Calculated properties

- MoRh3Al2 (space group P4/mmm), -1.5% uniaxial strain along [001]: r2SCAN-L (remark: doubtful: the average over energy may be far from the value at the Fermi level itself, and can even change the other way) density of states within about 0.2 eV of the Fermi level 0.357 states/eV per atom
- Ba3Zn2Sn4 (space group C2/m), +1% biaxial strain in the (001) plane: DFT (PBEsol) density of states within about 0.2 eV of the Fermi level 0.294 states/eV per atom, energy relative to the unstrained cell 1.754 meV/atom, mean in-plane stress, positive in tension 0.891 GPa
- B19 PtV, at 5 GPa: r2SCAN meta-GGA density of states within about 0.2 eV of the Fermi level 0.941 states/eV per atom, mean Fermi velocity 3.331 10⁵ m/s
- MnIr$_{5}$Hf$_{2}$ (space group Amm2): DFT (PBEsol) density of states within about 0.2 eV of the Fermi level 0.728 states/eV per atom, spin polarisation near the Fermi level -4.74 %, largest spin moment on one atom 2.910 μB
- Cr$_{4}$W$_{4}$Ta (space group I4/mmm), at 12 GPa: vdW-DF-cx density of states within about 0.2 eV of the Fermi level 0.548 states/eV per atom
- Al$_{3}$PdPt$_{2}$Hf$_{3}$ (space group P$\bar{6}$2m): HSE06 hybrid DFT density of states within about 0.2 eV of the Fermi level 0.192 states/eV per atom
- ZnNiY$_{2}$ (space group P2$_{1}$/m), +1.6% uniaxial strain along [001]: DFT-LDA density of states within about 0.2 eV of the Fermi level 0.891 states/eV per atom
- In3CuAl3Ge2 (space group P-62m): DFT-LDA density of states within about 0.2 eV of the Fermi level 0.443 states/eV per atom
- Al$_{4}$Co$_{3}$Pt (space group P4/mmm): SCAN density of states within about 0.2 eV of the Fermi level 0.291 states/eV per atom
- D019 GaFe$_{3}$ (space group P6$_{3}$/mmc), +3% biaxial strain in the (0001) plane: DFT (PBEsol) density of states within about 0.2 eV of the Fermi level 0.693 states/eV per atom, spin polarisation near the Fermi level -12.25 %, largest spin moment on one atom 2.176 μB, magnetocrystalline anisotropy (positive for an easy axis) -0.170 meV/atom, magnetocrystalline anisotropy per volume (positive for an easy axis) -2.267 MJ/m³, orbital moment of the most magnetic element 0.052 μB; vs expt.: unstrained GaFe3 (Fm-3m): ordered moment 2.18 μB (for Fe, 298 K, site D)
- BiFe$_{2}$Sr$_{2}$SbN (space group Cm), on the lattice of Sr2Fe2BiAsN: r2SCAN meta-GGA density of states within about 0.2 eV of the Fermi level 0.257 states/eV per atom, spin polarisation near the Fermi level 12.52 %, largest spin moment on one atom 2.627 μB
- Ga$_{3}$NiMn$_{2}$ (space group P4/mmm): WC density of states within about 0.2 eV of the Fermi level 0.473 states/eV per atom, spin polarisation near the Fermi level -20.88 %, largest spin moment on one atom 2.326 μB
- RhNiCu3Al5 (space group P4mm), +2% biaxial strain in the (100) plane: r2SCAN+SOC density of states within about 0.2 eV of the Fermi level 0.290 states/eV per atom
- AlRu$_{7}$ (space group Fm$\bar{3}$m), on the lattice of Co7Al: DFT (PBEsol) density of states within about 0.2 eV of the Fermi level 0.822 states/eV per atom
- Ag$_{4}$Pd$_{2}$Ti (space group C2/m): MS1 density of states within about 0.2 eV of the Fermi level 0.446 states/eV per atom
- Sn3Si2 (space group R-3m), +2% biaxial strain in the (0001) plane: vdW-DF3-opt1 density of states within about 0.2 eV of the Fermi level 0.048 states/eV per atom, energy relative to the unstrained cell 7.637 meV/atom, mean in-plane stress, positive in tension 2.149 GPa
- AlIrFe$_{6}$ (space group R$\bar{3}$m): HSE12 density of states within about 0.2 eV of the Fermi level 0.260 states/eV per atom, spin polarisation near the Fermi level -9.41 %, largest spin moment on one atom 3.391 μB
- CoMn$_{2}$Ge (space group F$\bar{4}$3m), at 16 GPa: r2SCAN meta-GGA (remark: doubtful) density of states within about 0.2 eV of the Fermi level 0.477 states/eV per atom, mean Fermi velocity 2.509 10⁵ m/s, spin polarisation near the Fermi level 99.95 %, largest spin moment on one atom 3.141 μB
- WTaS4 (space group P-6m2): r2SCAN+D3(BJ) density of states within about 0.2 eV of the Fermi level 0.388 states/eV per atom, shear modulus (Hill average) 36.98 GPa, Young's modulus (Hill average) 92.20 GPa, elastic constant C11 229.7 GPa, elastic constant C12 66.59 GPa, elastic constant C13 8.34 GPa
- Pt$_{5}$Mo$_{3}$ (space group Pmm2), +2.4% uniaxial strain along [100]: HSE06 hybrid DFT density of states within about 0.2 eV of the Fermi level 0.623 states/eV per atom
- bcc strontium, -0.75% biaxial strain in the (111) plane: r2SCAN+rVV10 density of states within about 0.2 eV of the Fermi level 1.444 states/eV per atom, mean Fermi velocity 2.822 10⁵ m/s, energy relative to the unstrained cell 0.500 meV/atom, mean in-plane stress, positive in tension -0.223 GPa
- MnHf$_{2}$ (space group I4/mmm): DFT (PBEsol) density of states within about 0.2 eV of the Fermi level 1.438 states/eV per atom, mean Fermi velocity 2.508 10⁵ m/s, shear modulus (Hill average) 31.79 GPa, Young's modulus (Hill average) 88.52 GPa, elastic constant C11 257.4 GPa, elastic constant C12 76.44 GPa
- CuCaOS (space group P6$_{3}$mc): DFT-LDA density of states within about 0.2 eV of the Fermi level 0.730 states/eV per atom
- VReSe3Te (space group Pm), -3% biaxial strain in the (001) plane: r2SCAN+rVV10 density of states within about 0.2 eV of the Fermi level 0.309 states/eV per atom